Simulation summary

Ga3AsTe2Se [Cm] | r2SCAN+rVV10 | volume per atom: 26.9 Å³ per atom